At the MS2 level, ordered CuAlSeTe0.5S0.5 in P1, No. 1 (remark: doubtful: it includes the strain energy of another functional's geometry) shows an energy of mixing from CuAlSeTe and CuAlSeS in the Cc structure of 17.02 meV/atom.